Formula, Symmetry, Theory, Density of states within about 0.2 eV of the Fermi energy [states/eV per atom]
Ni3AgCu2Sn2, Pmm2, PBE, 0.581
ordered V3Ge0.5Si0.5, Pm-3, r2SCAN+rVV10, 1.347